First-principles data

According to rev-vdW-DF2, Pt(CH2CHCH2)2 adsorbed on Si-terminated PtSi(011) (axes b < a < c) precovered with 3.8 CH3 per nm² (1.58 nm² surface supercell) (remark: the layer rearranges into a higher form than its reference, and a lower one may exist) has a d_min(Pt–Si), adsorbate Pt to surface Si of 2.38 Å, a shortest Pt(adsorbate)–Pt(surface) bond length of 2.97 Å, a d_min(C–Si), adsorbate C to surface Si of 1.91 Å, a largest Pt-C bond length inside the adsorbate of 2.33 Å and a largest C-C bond length inside the adsorbate of 1.51 Å.